Computed values

clean Ru(0001), surface Ru atom (bonded to H and 9 Ru, and to Si of the adsorbate; 0.1 Å above the adsorbate-free surface's top heavy atom; one of 3 alike) beside the adsorbed product of the step SiH2* → SiH* + H* (earlier: SiH4 dissociates at its bond to H, then the fragment gives H to the face), coverage 0.99 × 10¹⁴ cm⁻²
functional: PBEsol ΔSCF on r2SCAN+rVV10 geometries
remark: its lab check passed, but had no case like this; one H had left the Si atom beforehand, which the equation doesn't show; the product may have lower forms
Ru 3d5/2 core-electron binding energy (CEBE) from E_F on a scale anchored to one measured line: 279.67 eV
ruthenium 3d5/2 core-electron binding energy shift (ΔCEBE) from the same level in the substrate: -0.32 eV